{"compound": "C₁₀H₂Ag₄O₈", "space_group": "P2₁/c, monoclinic", "method": "r²SCAN+rVV10 shifted to the HSE06 gap", "refractive index nb at 589 nm": 1.92, "refractive index at 42° from [001] at a wavelength of 589 nm": 2.03, "index of refraction at 589 nm along a principal axis tilted 40° from a": 2.20}